Calculated properties

We ran the study of a defect (r2SCAN, against HSE06's band edges) on K(Sr) in SrPbW2O8 in I-4, #82 and found that its defect formation energy at mid-gap under the most favorable growth conditions is -0.12 eV.